Calculated properties

crystal & case & theory & remark & result \\
\hline
a-InGaO (In:Ga = 2:1) & In atom (bonded to 7 O; to 6 O without the defect; 3.50 Å from the defect) at interstitial H (charge -1; as a hydroxyl; nearest metals In at 2.5 Å, Ga at 2.7 Å, In at 2.8 Å, In at 2.8 Å and Ga at 2.9 Å) & HSE06 on r2SCAN geometries & such values missed their lab check, which had only other elements; a learned potential made the glass; it may ionize in a larger cell; metals trap two of the electrons, and in HSE06 such forms are almost never as stable as charge +1; includes a lasting rearrangement of the glass & ¹¹⁵In quadrupolar coupling constant C_Q 181 MHz \\
a-InGaO (In:Ga = 3:1) & In atom (bonded to 6 O at 2.10 to 2.28 Å), defect-free, quenched sample 5 & r2SCAN with semicore states & such values missed their lab check, which had only other elements; a learned potential made the glass & ¹¹⁵In quadrupolar coupling constant C_Q -211 MHz \\
a-InGaO (In:Ga = 1:2) & In atom (bonded to 6 O at 2.11 to 2.37 Å), defect-free, quenched sample 7 & r2SCAN with semicore states & such values missed their lab check, which had only other elements; a learned potential made the glass & ¹¹⁵In quadrupolar coupling constant C_Q 288 MHz \\
amorphous In-Ga-Zn oxide (In:Ga:Zn = 1:2:1) & In atom (bonded to 6 O; 2.21 Å from the defect) at an O vacancy (charge +2; the missing O was bonded to 1 In, 2 Ga and 1 Zn; nearest metals In at 2.2 Å, Ga at 2.3 Å, Ga at 2.3 Å, Zn at 2.4 Å and Ga at 3.2 Å) & r²SCAN & such values missed their lab check, which had only other elements; a learned potential made the glass; includes a lasting rearrangement of the glass & ¹¹⁵In quadrupolar coupling constant C_Q 162 MHz; EFG asymmetry parameter η 0.80 \\
amorphous In-Zn oxide (In:Zn = 2:1) & In atom (bonded to 6 O; 3.45 Å from the defect) at an O vacancy holding two H (charge 0; as two H on metals; the missing O was bonded to 1 In and 2 Zn; nearest metals Zn at 2.0 Å, In at 2.1 Å, Zn at 2.3 Å, In at 3.4 Å and In at 3.4 Å) & r²SCAN & such values missed their lab check, which had only other elements; a learned potential made the glass & ¹¹⁵In quadrupolar coupling constant C_Q -196 MHz; EFG asymmetry parameter η 0.80 \\
InGaZnO$_4$ quenched into the amorphous state at 3 K ps⁻¹ & In atom (bonded to 5 O; to 4 O without the defect; 3.42 Å from the defect) at an O vacancy (charge +2; the missing O was bonded to 2 Ga and 2 Zn; nearest metals Ga at 2.1 Å, Zn at 2.2 Å, Zn at 2.3 Å, Ga at 2.4 Å and In at 3.4 Å) & r²SCAN & such values missed their lab check, which had only other elements; a learned potential made the glass & ¹¹⁵In quadrupolar coupling constant C_Q -252 MHz; EFG asymmetry parameter η 0.80 \\
amorphous mixed oxide of indium, gallium and zinc in the atomic proportions 5:1:6 & In atom (bonded to 5 O and 1 H; to 6 O without the defect; 2.08 Å from the defect) at an O vacancy with one H 2.5 Å away (charge -1; as H on metal; the missing O was bonded to 3 In; the metals nearest to the vacant site are In at 1.9 Å, In at 2.2 Å, In at 2.4 Å, In at 2.5 Å and Ga at 3.6 Å) & LAK on r2SCAN geometries & such values missed their lab check, which had only other elements; a learned potential made the glass; it may ionize in a larger cell; metals trap two of the electrons, and in HSE06 such forms are almost never as stable as charge +1; includes a lasting rearrangement of the glass & ¹¹⁵In quadrupolar coupling constant C_Q 241 MHz \\
amorphous In2O3 & In atom (bonded to 5 O; to 6 O without the defect; 2.83 Å from the defect) at interstitial H (charge -1; as H on metal; nearest metals In at 2.0 Å, In at 2.1 Å, In at 2.4 Å, In at 2.8 Å and In at 3.3 Å) & r²SCAN & such values missed their lab check, which had only other elements; a learned potential made the glass; usually not the lowest form at this charge & ¹¹⁵In quadrupolar coupling constant C_Q 227 MHz; EFG asymmetry parameter η 0.51 \\
amorphous mixed oxide of indium, gallium and zinc in the atomic proportions 2:1:3 & In atom (bonded to 5 O; 2.18 Å from the defect) at an O vacancy (charge 0; the missing O was bonded to 2 In and 1 Zn; nearest metals Zn at 1.3 Å, In at 2.1 Å, In at 2.2 Å, Ga at 2.9 Å and Ga at 3.0 Å) & r²SCAN & such values missed their lab check, which had only other elements; a learned potential made the glass & ¹¹⁵In quadrupolar coupling constant C_Q -257 MHz; EFG asymmetry parameter η 0.58 \\
a-InGaO (In:Ga = 1:1) & In atom (bonded to 5 O; 3.10 Å from the defect) at an O vacancy with one H 2.6 Å away (charge -1; as H on metal; the missing O was bonded to 2 In and 1 Ga; the metals nearest to the vacant site are Ga at 1.6 Å, In at 1.9 Å, In at 2.0 Å, Ga at 3.6 Å and In at 3.7 Å) & LAK on r2SCAN geometries & such values missed their lab check, which had only other elements; a learned potential made the glass; metals trap two of the electrons, and in HSE06 such forms are almost never as stable as charge +1 & ¹¹⁵In quadrupolar coupling constant C_Q -210 MHz \\
amorphous mixed oxide of indium, gallium and zinc in the atomic proportions 10:1:1 & In atom (bonded to 6 O; 2.70 Å from the defect) at an O vacancy holding two H (charge +2; as one H on metal and a hydroxyl; the missing O was bonded to 2 Ga and 1 Zn; nearest metals Ga at 1.8 Å, Zn at 1.9 Å, Ga at 2.8 Å, Ga at 3.2 Å and In at 3.5 Å) & r²SCAN & such values missed their lab check, which had only other elements; a learned potential made the glass & ¹¹⁵In quadrupolar coupling constant C_Q -376 MHz; EFG asymmetry parameter η 0.68 \\
amorphous mixed oxide of indium, gallium and zinc in the atomic proportions 3:1:1 & In atom (bonded to 5 O; 3.23 Å from the defect) at an O vacancy (charge +2; the missing O was bonded to 2 In, 1 Ga and 1 Zn; nearest metals Zn at 2.3 Å, In at 2.5 Å, In at 2.7 Å, Ga at 2.9 Å and In at 3.1 Å) & LAK on r2SCAN geometries & such values missed their lab check, which had only other elements; a learned potential made the glass & ¹¹⁵In quadrupolar coupling constant C_Q 140 MHz \\
amorphous mixed oxide of indium, gallium and zinc in the atomic proportions 1:4:1 & In atom (bonded to 5 O at 2.04 to 2.27 Å), defect-free, quenched sample 7 & r2SCAN with semicore states & such values missed their lab check, which had only other elements; a learned potential made the glass; the sign means little, as η is near 1 & ¹¹⁵In quadrupolar coupling constant C_Q -109 MHz \\
amorphous mixed oxide of indium, gallium and zinc in the atomic proportions 3:2:1 & In atom (bonded to 5 O; to 6 O without the defect; 2.28 Å from the defect) at an O vacancy (charge +2; the missing O was bonded to 3 In; nearest metals In at 2.0 Å, In at 2.3 Å, In at 2.4 Å, Ga at 3.1 Å and Ga at 3.4 Å) & r²SCAN & such values missed their lab check, which had only other elements; a learned potential made the glass & ¹¹⁵In quadrupolar coupling constant C_Q -191 MHz; EFG asymmetry parameter η 0.82 \\
amorphous mixed oxide of indium, gallium and zinc in the atomic proportions 1:3:6 & In atom (bonded to 6 O at 2.12 to 2.24 Å), defect-free, quenched sample 5 & r2SCAN with semicore states & such values missed their lab check, which had only other elements; a learned potential made the glass & ¹¹⁵In quadrupolar coupling constant C_Q -92 MHz \\
a-InZnO (In:Zn = 1:3) & In atom (bonded to 6 O; 3.56 Å from the defect) at an O vacancy (charge +2; the missing O was bonded to 2 In and 2 Zn; nearest metals In at 2.4 Å, In at 2.5 Å, Zn at 2.5 Å, Zn at 2.9 Å and Zn at 2.9 Å) & HSE06 on r2SCAN geometries & such values missed their lab check, which had only other elements; a learned potential made the glass & ¹¹⁵In quadrupolar coupling constant C_Q -303 MHz \\
a-InZnO (In:Zn = 1:1) & In atom (bonded to 6 O; 2.79 Å from the defect) at interstitial H (charge -1; as a hydroxyl; nearest metals Zn at 2.5 Å, Zn at 2.7 Å, In at 2.8 Å, In at 2.8 Å and In at 3.0 Å) & r²SCAN & such values missed their lab check, which had only other elements; a learned potential made the glass; it may ionize in a larger cell; metals trap two of the electrons, and in HSE06 such forms are almost never as stable as charge +1 & ¹¹⁵In quadrupolar coupling constant C_Q 171 MHz; EFG asymmetry parameter η 0.19 \\
amorphous mixed oxide of indium, gallium and zinc in the atomic proportions 1:1:2 & In atom (bonded to 5 O; 3.74 Å from the defect) at an O vacancy (charge +2; the missing O was bonded to 2 In and 2 Zn; nearest metals Zn at 2.3 Å, In at 2.3 Å, In at 2.4 Å, Zn at 2.9 Å and Zn at 3.2 Å) & r²SCAN & such values missed their lab check, which had only other elements; a learned potential made the glass; includes a lasting rearrangement of the glass & ¹¹⁵In quadrupolar coupling constant C_Q -190 MHz; EFG asymmetry parameter η 0.75 \\
a-InZnO (In:Zn = 5:1) & In atom (neighbours O at 2.02, 2.14, 2.23 and 2.36 Å; H at 1.75 Å; nearest metal In at 3.16 Å; 1.75 Å from the defect) at an O vacancy with one H 2.1 Å away (charge -1; as H on metal; the missing O was bonded to 3 In; the metals nearest to the vacant site are In at 1.7 Å, In at 1.8 Å, In at 2.2 Å, In at 3.6 Å and In at 3.9 Å) & r²SCAN & such values missed their lab check, which had only other elements; a learned potential made the glass; the structure isn't a minimum in HSE06; metals trap two of the electrons, and in HSE06 such forms are almost never as stable as charge +1 & ¹¹⁵In quadrupolar coupling constant C_Q -417 MHz; EFG asymmetry parameter η 0.67 \\
amorphous mixed oxide of indium, gallium and zinc in the atomic proportions 2:3:1 & In atom (bonded to 6 O at 2.17 to 2.28 Å), defect-free, quenched sample 8 & LAK on r2SCAN geometries & such values missed their lab check, which had only other elements; a learned potential made the glass; the sign means little, as η is near 1 & ¹¹⁵In quadrupolar coupling constant C_Q -82 MHz \\
amorphous mixed oxide of indium, gallium and zinc in the atomic proportions 1:3:2 & In atom (bonded to 6 O at 2.16 to 2.26 Å), defect-free, quenched sample 8 & LAK on r2SCAN geometries & such values missed their lab check, which had only other elements; a learned potential made the glass & ¹¹⁵In quadrupolar coupling constant C_Q -64 MHz \\
amorphous mixed oxide of indium, gallium and zinc in the atomic proportions 1:1:4 & In atom (bonded to 5 O; 2.92 Å from the defect) at interstitial H (charge -1; as H on metal; nearest metals Zn at 1.6 Å, Zn at 1.7 Å, In at 2.9 Å, In at 2.9 Å and Zn at 3.0 Å) & LAK on r2SCAN geometries & such values missed their lab check, which had only other elements; a learned potential made the glass; usually not the lowest form at this charge & ¹¹⁵In quadrupolar coupling constant C_Q -256 MHz \\
a-InZnO (In:Zn = 1:2) & In atom (bonded to 5 O at 2.07 to 2.20 Å), defect-free, quenched sample 4 & LAK on r2SCAN geometries & such values missed their lab check, which had only other elements; a learned potential made the glass & ¹¹⁵In quadrupolar coupling constant C_Q -209 MHz \\
amorphous In-Ga-Zn oxide (In:Ga:Zn = 2:1:2) & In atom (bonded to 4 O and 1 H; to 5 O without the defect; 1.77 Å from the defect) at interstitial H (charge -1; as H on metal; nearest metals Ga at 1.7 Å, In at 1.8 Å, Zn at 3.0 Å, In at 3.0 Å and Zn at 3.1 Å) & LAK on r2SCAN geometries & such values missed their lab check, which had only other elements; a learned potential made the glass; usually not the lowest form at this charge; includes a lasting rearrangement of the glass & ¹¹⁵In quadrupolar coupling constant C_Q 305 MHz \\